Computed values

1. Ti3Co2PtGeSi2 in Amm2: GGA-PBE average volume per atom 14.0 Å³/atom
2. SnZnSe2 in R3m: PBE+D3(BJ) average volume per atom 26.9 Å³/atom